Calculated properties

adsorbed CH3N on the Si termination of C49-TiSi2(021) (indexed with a < c < b) by rev-vdW-DF2 (remark: this method missed its lab check) => ΔE_form with CH4, NH3 and H2 gases as the energy reference -0.03 eV